Simulation summary

At the r2SCAN meta-GGA level, TiN (Fm-3m) (in shear on (111) along [11-2], other stresses relaxed) (remark: past the first instability in r2SCAN) shows a shortest Ti–N bond length at peak stress among bonds present in the unstrained crystal of 1.89 Å and a longest Ti-N distance at maximum stress among pairs that are neighbours in the undeformed lattice of 2.49 Å.